DFT results

We ran r²SCAN+rVV10 on monoclinic Li(NH3)B3H8 (Cc) and found that its magnitude of the N quadrupole coupling constant is 3.65 MHz and its highest N NQR frequency is 2.79 MHz. When tetragonal Rb4LiCu3F12 (I4/mmm) is calculated with r2SCAN meta-GGA, the magnitude of the Li quadrupole coupling constant is 0.106 MHz and the highest Li NQR frequency is 0.053 MHz. When C2H8BrN (C2/c) is calculated with r²SCAN+rVV10, the magnitude of the Br quadrupole coupling constant is 33.9 MHz and the highest Br NQR frequency is 17.1 MHz. We ran r²SCAN+U on KMoP2O7 (P21/c) and found that its magnitude of the Mo quadrupole coupling constant is 0.773 MHz and its highest Mo NQR frequency is 0.205 MHz. When monoclinic CsLiPbS2 (C2/m) is calculated with r²SCAN+rVV10, the magnitude of the Li quadrupole coupling constant is 0.054 MHz, the highest Li NQR frequency is 0.030 MHz, the zz component of the Pb electric-field-gradient tensor in its principal axis system is -31.2 ×10²¹ V/m² and the EFG asymmetry (Pb) is 0.23. When orthorhombic Sc2MgPd5 (Pbam) is calculated with r2SCAN meta-GGA, the magnitude of the Mg quadrupole coupling constant is 3.96 MHz and the highest Mg NQR frequency is 1.18 MHz. When tetragonal Sc2ZnIn (P4/mmm) is calculated with r2SCAN meta-GGA, the magnitude of the Zn quadrupole coupling constant is 3.04 MHz, the highest Zn NQR frequency is 0.911 MHz, the zz component of the In electric-field-gradient tensor in its principal axis system is 2.25 ×10²¹ V/m², the EFG asymmetry (In) is 0.00, the magnitude of the In quadrupole coupling constant is 42.0 MHz and the highest In NQR frequency is 7.01 MHz. We ran r²SCAN+U+rVV10 on MnBr2 (R-3m) and found that its magnitude of the Br quadrupole coupling constant is 24.3 MHz and its highest Br NQR frequency is 12.2 MHz. We ran r2SCAN meta-GGA on tetragonal Sr2Ir3PdGa4 (P-4m2) and found that its magnitude of the Pd quadrupole coupling constant is 171 MHz and its highest Pd NQR frequency is 51.3 MHz. When trigonal CsIrZnH6 (P312) is calculated with r2SCAN meta-GGA, the magnitude of the Zn quadrupole coupling constant is 33.1 MHz, the highest Zn NQR frequency is 9.93 MHz, the zz component of the H electric-field-gradient tensor in its principal axis system is 1.27 ×10²¹ V/m², the EFG asymmetry (H) is 0.26, the magnitude of the H quadrupole coupling constant is 0.088 MHz and the highest H NQR frequency is 0.071 MHz. We ran r²SCAN+rVV10 on orthorhombic KLiCu2Cl4 (I222) and found that its magnitude of the Li quadrupole coupling constant is 0.024 MHz, its highest Li NQR frequency is 0.012 MHz, its zz component of the Cu electric-field-gradient tensor in its principal axis system is -7.87 ×10²¹ V/m², its EFG asymmetry (Cu) is 0.34, its magnitude of the Cu quadrupole coupling constant is 41.9 MHz and its highest Cu NQR frequency is 21.3 MHz. We ran r2SCAN meta-GGA on cubic Na2Mg2F7 (Fd-3m) and found that its magnitude of the Mg quadrupole coupling constant is 3.17 MHz and its highest Mg NQR frequency is 0.951 MHz.